First-principles data

monoclinic Pb4SSe2Te (C2/m), (001) facet, 14.2 Å slab by r2SCAN => ionization potential 5.50 eV
orthorhombic Au2Ag2AsF (Fdd2), (010) facet, 7.1 Å slab by PBEsol => ionization potential 5.67 eV
monoclinic NbSe2Br2 (C2/m), two-dimensional crystal, 1L by r2SCAN+D3(BJ) => ionization potential 5.53 eV
tetragonal Sn2Pb3S4Se (I4mm), (100) facet, 8.3 Å slab by HSE06 (remark: doubtful: the cells may differ in a second way, such as a distortion that only some of them made, so their differences needn't come from the stated change) => ionization potential 4.69 eV
Ga3InSe3S, two-dimensional crystal by optB88-vdW => ionization potential 5.95 eV
double perovskite NbScSr2O6 (P2_1/c), (010) facet, 5.7 Å slab by PBEsol => ionization potential 4.93 eV
YSc4AlN6 (C2/m), (100) surface, 9.5 Å film by LDA => ionization potential 3.57 eV
Sr2La2O5 (Cmce), (001) surface, 10.2 Å film by PBEsol => ionization potential 3.93 eV
trigonal BiNa2Cs (P-3m1), (10-11) facet, 8.9 Å slab by sX-LDA => ionization potential 2.89 eV
In4GaPAs4 (Cm), (010) surface, 8.4 Å film by LDA => ionization potential 5.19 eV
monoclinic SnPbSSe (Cm), (010) facet, 8.5 Å slab by HISS => ionization potential 5.73 eV
orthorhombic AuRbS2 (Cmcm), (100) facet, 8.5 Å slab by PBEsol => ionization potential 4.35 eV
Na3Ba3AsSb2, (10-10) film, about 7 Å thick (on the ordered crystal's own axes), with Ca for the outermost Ba by PBEsol => ionization potential 3.57 eV
orthorhombic CoScH3 (Cmcm), (100) facet, 6.9 Å slab by HSE06 => ionization potential 3.52 eV
epsilon-InSe, two-dimensional crystal, 1L by LDA => ionization potential 6.07 eV
monoclinic Zn3Se2Te (Cc), (010) facet, 6.1 Å slab by r2SCAN+D4 => ionization potential 5.81 eV
monoclinic ordered GaP0.5Sb0.5 (Cm), (010) facet, 6.1 Å slab by HSE06 => ionization potential 5.37 eV
AgAs2 (P21/c), (100) surface, 11.7 Å film by r2SCAN => ionization potential 4.37 eV
tetragonal AgRaSF (P4/nmm), (100) facet, 8.6 Å slab by revTPSS => ionization potential 4.01 eV
monoclinic Rb2HOBr (P2_1/m), (100) facet, 13.1 Å slab by r2SCAN => ionization potential 4.40 eV
monoclinic Hf3Se4Te2 (C2/m), two-dimensional crystal, 2-layer by r2SCAN+D3(BJ) => ionization potential 5.19 eV
monoclinic Al5InAs6 (C2), (100) facet, 18.3 Å slab by PBEsol => ionization potential 5.29 eV
orthorhombic TaZn2N3 (Cmc2_1), (100) facet, 4.9 Å slab by HISS => ionization potential 6.39 eV
triclinic AgSeO3 (P-1), two-dimensional crystal, 1L by vdW-DF3-opt2 => ionization potential 6.80 eV